Calculated properties

compound & symmetry & system & measured & theory & remark & result \\
\hline
BN/In2Se3-tet van der Waals heterostructure & - & - & - & r2SCAN+rVV10 with HSE06 band edges & this method failed a lab check: barrier for holes & VBO (In2Se3-tet relative to BN) 1.19 eV \\
PtSeTe on ZrSSe & - & - & - & r2SCAN+rVV10 with HSE06 band edges & unreliable, as it has next to no gap & CBO (PtSeTe relative to ZrSSe) 0.964 eV \\
monoclinic hafnium tantalum selenide (HfTa2Se6) & C2/m & - & - & r2SCAN+rVV10 & - & calculated E_gap 0.00 eV \\
CaF2(111)/MgAl2Se4(0001) heterojunction, coincidence cell 2 & - & - & - & r2SCAN+rVV10 with HSE06 band edges & - & VBO (CaF2 relative to MgAl2Se4) -4.12 eV; CBO (CaF2 relative to MgAl2Se4) 3.41 eV \\
Mo2N(001)/Mg2NF(001) Schottky contact, coincidence cell 2 & - & - & - & r2SCAN+rVV10 with HSE06 band edges & this method failed a lab check: a barrier's change between two metals on one substrate & n-type SBH 1.24 eV; p-type SBH 2.44 eV \\
TiSi2(021) (Cmcm) with a Sn(101) overlayer & - & - & - & r2SCAN+rVV10 & - & W_sep 1.48 J m-2; shortest interatomic distance across the interface 2.61 Å; ΔΦ (Sn relative to TiSi2) -0.577 eV \\
chalcopyrite BeSnAs2 & I-42d & - & - & DFT-HSE06 & - & valence band complexity factor Nv*K* from HSE06 0.8; smallest principal hole effective mass (HSE06) 0.30 m_e; maximum effective mass of holes over all directions with the HSE06 hybrid functional 0.40 m_e; smallest HSE06 direct gap between the top two valence bands near the band edge 0.08 eV; assured p-type complexity factor at the HSE06 level 0.8; assured hole density-of-states effective mass (HSE06) 0.29 m_e \\
TaZr on top of HfSiO4 & - & - & - & DFT-r2SCAN & a learned potential made the glass & electrode work function (WF) after interface cleavage 3.29 eV; unrelaxed W_sep 2.28 J m-2 \\
InP(100) with a Mg3NF3(100) overlayer & - & - & - & r2SCAN+rVV10 & - & W_sep 0.933 J m-2; shortest interatomic distance across the interface 2.26 Å; interfacial dipole -1.04 eV \\
R-3m CaCN2(01-12) on P63/mmc BN(0001) & - & - & - & r2SCAN+rVV10 with HSE06 band edges & - & VBO (CaCN2 relative to BN) 1.49 eV; CBO (CaCN2 relative to BN) 0.830 eV \\
Os(0001)–ζ-Fe2N-structured W2C(111) interface & - & - & - & r2SCAN+rVV10 & - & W_sep 4.29 J m-2; adhesion work (no more than twice the surface energy of the metal) 4.29 J m-2; equilibrium contact angle 79.8 degrees; separation between the metal and substrate slabs 1.82 Å \\
NaBeSb & P63/mmc & - & - & DFT-HSE06 & - & calculated E_gap 1.48 eV \\
Pmn21 Cu3AsS4(010) on Fdd2 Sr3P4(010) & - & - & - & r2SCAN+rVV10 with HSE06 band edges & - & VBO (Cu3AsS4 relative to Sr3P4) -0.270 eV; CBO (Cu3AsS4 relative to Sr3P4) -0.801 eV \\
monoclinic BiVO4(11-1) with a GdNbO4(110) overlayer & - & - & - & r2SCAN+rVV10 & - & W_sep 2.13 J m-2; shortest interatomic distance across the interface 2.36 Å; interfacial dipole -1.16 eV \\
GaAs(111)B with a CdAs2(100) overlayer & - & - & - & r2SCAN+rVV10 & - & W_sep 1.13 J m-2; shortest interatomic distance across the interface 2.45 Å; interfacial dipole -0.134 eV \\
WSi2N4/ZnPS3 van der Waals heterostructure & - & - & - & HSE06 with r2SCAN's spin-orbit shift & - & calculated Eg(ZnPS3) 3.43 eV; calculated Eg(WSi2N4) 2.73 eV \\
CaCd2As2(0001) with a TiB2(0001) overlayer & - & - & - & r2SCAN+rVV10 & this method failed a lab check: work of separation & W_sep 2.58 J m-2 \\
Pna21 BiInO3(110) on I-42d CuAlTe2(001), fit 2 & - & - & - & r2SCAN+rVV10 & - & shortest interatomic distance across the interface 1.76 Å \\
rhombohedral manganese iron silicide (MnFe3Si4) & R3 & - & - & DFT-r2SCAN & - & net magnetic moment μ 0.65 μB per atom \\
Im-3m V(111) on P42/nmc ZrO2(101) & - & - & - & r2SCAN+rVV10 & this method failed a lab check: work of separation & W_sep 2.43 J m-2 \\
Yb(110)/CdTe(110) Schottky contact & - & - & - & r2SCAN+rVV10 with HSE06 band edges & this method failed a lab check: a barrier's change between two metals on one substrate & n-type SBH -0.174 eV; p-type SBH 1.46 eV \\
ReSi3 on amorphous Al2O3 & - & - & - & DFT-r2SCAN & a learned potential made the glass; this method failed a lab check: effective work function on HfO₂ & effective work function (EWF) 4.19 eV \\
Pnma Ir2Si(010) on F-43m GaSb(110) & - & - & - & r2SCAN+rVV10 with HSE06 band edges & this method failed a lab check: a barrier's change between two metals on one substrate & n-type SBH 0.200 eV; p-type SBH 0.414 eV \\
Ag(100)/BaCeO3(010) Schottky contact & - & - & - & r2SCAN+rVV10 with HSE06 band edges & this method failed a lab check: a barrier's change between two metals on one substrate & n-type SBH 1.47 eV; p-type SBH 2.43 eV \\
tetragonal lanthanum indium oxide (LaInO) & P4/nmm & partner: Al(111) & - & r2SCAN+rVV10 & - & adhesion energy per unit area on Al(111) calculated with r2SCAN+rVV10 1.91 J m-2; Wad/W_coh with Al(111) (r²SCAN+rVV10) 0.873 \\
AuI(001)/polar orthorhombic ZrO2(110) heterojunction & - & - & - & r2SCAN+rVV10 with HSE06 band edges & - & VBO (AuI relative to ZrO2) 1.60 eV; CBO (AuI relative to ZrO2) -1.80 eV \\
Pnma Ca3SiO(110) on I41/amd ZrSiO4(100) & - & - & - & r2SCAN+rVV10 & - & W_sep 1.25 J m-2; shortest interatomic distance across the interface 2.31 Å; interfacial dipole -1.06 eV \\
cubic ordered In0.875Ga0.125P & F-43m & - & - & derived from HSE06 and from an estimate of the branch point (r2SCAN+rVV10) & - & shifted branch point energy EBP above the conduction band edge -0.705 eV \\
Ir(111)–Ga2O3(100) (β-gallia type) interface & - & - & Ir on Ga2O3 (β): Schottky barrier for electrons = 1.29 eV (n-type, e-beam evaporated contact, ideality factor 1.45, I-V) & r2SCAN+rVV10 with HSE06 band edges & - & n-type SBH 0.917 eV \\
Fd-3m ZnAl2O4(110) on Pm-3m PbTiO3(110), fit 2 & - & - & - & r2SCAN+rVV10 & - & W_sep 3.02 J m-2; shortest interatomic distance across the interface 1.84 Å; interfacial dipole 1.25 eV \\
hexagonal CuI(11-20)/SrSe(100) heterojunction & - & - & - & r2SCAN+rVV10 with HSE06 band edges & - & VBO (CuI relative to SrSe) 0.626 eV; CBO (CuI relative to SrSe) 0.280 eV \\
RbCaF3(110)/CuGaSe2(110) heterojunction & - & - & - & r2SCAN+rVV10 with HSE06 band edges & - & VBO (RbCaF3 relative to CuGaSe2) -5.49 eV; CBO (RbCaF3 relative to CuGaSe2) 1.87 eV \\